Computed values

rhombohedral Au4Ba8Pt (space group R-3m, No. 166)
functional: r²SCAN
5p-projected electron count per Ba site in the occupied bands: 6.0
centre of gravity of the occupied Ba 5p states with respect to the Fermi energy: -14.44 eV
5d-projected electron count per Pt site in the occupied bands: 9.6
centre of gravity of the occupied Pt 5d states with respect to the Fermi energy: -2.84 eV
5d-projected electron count per Au site in the occupied bands: 9.8
centre of gravity of the occupied Au 5d states with respect to the Fermi energy: -4.86 eV

cubic AlCs2F6Tl (space group Fm-3m, No. 225)
functional: r²SCAN
3p-projected electron count per Al site in the occupied bands: 0.5
band center ε_3p − E_VBM of occupied Al states: -3.68 eV
2p-projected electron count per F site in the occupied bands: 5.7
band center ε_2p − E_VBM of occupied F states: -2.20 eV